DFT results

ordered Ga1.5Al0.5O3 [Cm], (001) biaxial strain, ε = +1.5%
functional: DFT (PBEsol)
energy difference ΔE with respect to the unstrained lattice: 4.174 meV atom⁻¹
average in-plane normal stress (+ tensile, − compressive): 5.017 GPa

clinopyroxene calcium magnesium disilicate, (001) biaxial strain, ε = +1%
functional: PET-OMat-S (machine-learned potential)
energy difference ΔE with respect to the unstrained lattice: 1.378 meV atom⁻¹
average in-plane normal stress (+ tensile, − compressive): 1.864 GPa

ordered Na0.8Li0.2Br [I4/mmm], [001] axis strained uniaxially by -0.5%
functional: r2SCAN meta-GGA
energy difference ΔE with respect to the unstrained lattice: 0.090 meV atom⁻¹
σ (uniaxial, tension positive): -0.228 GPa

CdHg2S3 (cadmium mercury sulfide) [Cm], ε_biax = -3% in the (100) plane, all other strains zero
functional: PET-MAD-S 1.6+D3(BJ) (machine-learned potential)
energy difference ΔE with respect to the unstrained lattice: 19.03 meV atom⁻¹
average in-plane normal stress (+ tensile, − compressive): -3.736 GPa

ordered Cd0.75Zn0.25Te0.5Se0.5 [Cmm2], [010] axis strained uniaxially by -0.75%
functional: Stillinger-Weber (force field)
energy difference ΔE with respect to the unstrained lattice: 0.355 meV atom⁻¹
σ (uniaxial, tension positive): -0.515 GPa

γ-tin difluoride [P4_12_12], (001) biaxial strain, ε = +1%
functional: PET-OMat-S (machine-learned potential)
energy difference ΔE with respect to the unstrained lattice: 0.303 meV atom⁻¹
average in-plane normal stress (+ tensile, − compressive): 0.245 GPa

YSc2In2N5 (yttrium scandium indium nitride) [R-3m], (0001) biaxial strain, ε = -1.5%
functional: MACE-MPA-0 (machine-learned potential)
energy difference ΔE with respect to the unstrained lattice: 7.187 meV atom⁻¹
average in-plane normal stress (+ tensile, − compressive): -6.167 GPa

Ge1 N4 Si2 [P2_1/m], (001) biaxial strain, ε = -1%
functional: GFN1-xTB (tight binding)
energy difference ΔE with respect to the unstrained lattice: 2.267 meV atom⁻¹
average in-plane normal stress (+ tensile, − compressive): -3.098 GPa

ordered Zr0.5Ti0.5N [P4/mmm], (100) biaxial strain, ε = +2.25%
functional: MACE-MPA-0 (machine-learned potential)
energy difference ΔE with respect to the unstrained lattice: 15.16 meV atom⁻¹
average in-plane normal stress (+ tensile, − compressive): 9.604 GPa

Fe3Co3Ga2C [P4mm], +1% biaxial strain in the (001) plane, other dimensions held
functional: PET-OMat-S (machine-learned potential)
energy difference ΔE with respect to the unstrained lattice: 2.728 meV atom⁻¹
average in-plane normal stress (+ tensile, − compressive): 3.804 GPa

BaSrTi2O6 [P4mm], +2.4% uniaxial strain along [100]
functional: r²SCAN+D3(BJ)
energy difference ΔE with respect to the unstrained lattice: 5.464 meV atom⁻¹
σ (uniaxial, tension positive): 5.810 GPa

phenacite-type trigermanium tetranitride, (0001) biaxial strain, ε = -0.75%
functional: r2SCAN meta-GGA
remark: doubtful: it includes the strain energy of another functional's geometry
energy difference ΔE with respect to the unstrained lattice: 4.838 meV atom⁻¹

ordered CdS0.2Se0.8 [R3m], (001) biaxial strain, ε = +3%
functional: Stillinger-Weber (force field)
energy difference ΔE with respect to the unstrained lattice: 17.05 meV atom⁻¹
average in-plane normal stress (+ tensile, − compressive): 3.239 GPa

Cs2 Se3 Si1 [C2/m], strained +3.6% in shear between [001] and [010]
functional: SevenNet-l3i5 (machine-learned potential)
energy difference ΔE with respect to the unstrained lattice: 0.173 meV atom⁻¹
shear stress component: 0.037 GPa

FeOCl-type titanium nitride bromide, [001] axis strained uniaxially by -4.5%
functional: PBE+D3(BJ)
energy difference ΔE with respect to the unstrained lattice: 4.699 meV atom⁻¹
σ (uniaxial, tension positive): -1.903 GPa

barium metatitanate (BaTiO3) [C222_1], (001) biaxial strain, ε = +2.4%
functional: rigid-ion Morse (force field)
remark: doubtful
energy difference ΔE with respect to the unstrained lattice: 14.23 meV atom⁻¹
average in-plane normal stress (+ tensile, − compressive): 6.824 GPa

ordered Ga0.5Al0.5N [P3m1], (11-20) biaxial strain, ε = -2.4%
functional: CHGNet 0.3.0 (machine-learned potential)
energy difference ΔE with respect to the unstrained lattice: 10.38 meV atom⁻¹
average in-plane normal stress (+ tensile, − compressive): -6.187 GPa

MoSe2, sheet, +1.2% uniaxial strain in its plane, at right angles to a shortest lattice vector
functional: PET-OMat-S (machine-learned potential)
energy difference ΔE with respect to the unstrained lattice: 1.167 meV atom⁻¹
uniaxial stress as force per unit width (positive for tension): 1.029 N/m

SiO2 [C2], +3.6% shear strain between [100] and [010]
functional: SevenNet-0 (machine-learned potential)
energy difference ΔE with respect to the unstrained lattice: 1.067 meV atom⁻¹
shear stress component: 0.556 GPa

ScBa2BiO6 (scandium barium bismuth oxide) [P4/mmm], ε_biax = +4.5% in the (001) plane, all other strains zero
functional: PET-OMat-S (machine-learned potential)
energy difference ΔE with respect to the unstrained lattice: 49.30 meV atom⁻¹
average in-plane normal stress (+ tensile, − compressive): 10.01 GPa

GeAsSe, sheet, +1% biaxial strain in its plane
functional: DFT (PBEsol)
energy difference ΔE with respect to the unstrained lattice: 1.211 meV atom⁻¹
avg. in-plane σ_2D (tension > 0): 0.544 N/m

pyrochlore Hg2Nb2O7, (001) biaxial strain, ε = -0.5%
functional: DFT (PBE)
remark: doubtful: it includes the strain energy of another functional's geometry
energy difference ΔE with respect to the unstrained lattice: 3.356 meV atom⁻¹

strontium digallide (SrGa2) [P6/mmm], [1-100] axis strained uniaxially by -4.5%
functional: PET-MAD-S 1.6 (machine-learned potential)
energy difference ΔE with respect to the unstrained lattice: 17.56 meV atom⁻¹
σ (uniaxial, tension positive): -4.998 GPa

TiMo5 [P4/mmm], +2% uniaxial strain along [100]
functional: DFT (PBE)
energy difference ΔE with respect to the unstrained lattice: 5.555 meV atom⁻¹
σ (uniaxial, tension positive): 5.982 GPa

ordered In0.75Ga0.25 [Cmmm], (100) biaxial strain, ε = -4.5%
functional: r2SCAN meta-GGA
remark: doubtful
energy difference ΔE with respect to the unstrained lattice: 14.85 meV atom⁻¹

Hf2TiC3 (hafnium titanium carbide) [P2/m], (001) biaxial strain, ε = -2.4%
functional: DFT (PBEsol)
remark: doubtful
energy difference ΔE with respect to the unstrained lattice: 23.65 meV atom⁻¹

Fe2Co3Ni intermetallic [P3m1], (11-20) biaxial strain, ε = +1.5%
functional: MACE-MPA-0 (machine-learned potential)
energy difference ΔE with respect to the unstrained lattice: 4.958 meV atom⁻¹
average in-plane normal stress (+ tensile, − compressive): 4.606 GPa

hcp elemental ruthenium [P6_3/mmc], ε_biax = +3% in the (10-10) plane, all other strains zero
functional: GFN1-xTB (tight binding)
energy difference ΔE with respect to the unstrained lattice: 39.44 meV atom⁻¹
average in-plane normal stress (+ tensile, − compressive): 12.88 GPa

CaMgCuS3 (calcium magnesium copper sulfide) [P-6], [0001] axis strained uniaxially by +3%
functional: MACE-MPA-0 (machine-learned potential)
energy difference ΔE with respect to the unstrained lattice: 4.713 meV atom⁻¹
σ (uniaxial, tension positive): 2.373 GPa

K2TaNbO6 [Amm2], +0.75% biaxial strain in the (001) plane
functional: PET-MAD-S 1.6 (machine-learned potential)
energy difference ΔE with respect to the unstrained lattice: 1.504 meV atom⁻¹
average in-plane normal stress (+ tensile, − compressive): 2.474 GPa

ordered Hf0.75Zr0.25N [R-3m], (10-10) biaxial strain, ε = +1%
functional: SevenNet-l3i5 (machine-learned potential)
energy difference ΔE with respect to the unstrained lattice: 3.007 meV atom⁻¹
average in-plane normal stress (+ tensile, − compressive): 4.046 GPa

TaNbO5 (tantalum niobium oxide) [P2/m], (100) biaxial strain, ε = +0.5%
functional: SevenNet-0 (machine-learned potential)
energy difference ΔE with respect to the unstrained lattice: 0.558 meV atom⁻¹
average in-plane normal stress (+ tensile, − compressive): 1.368 GPa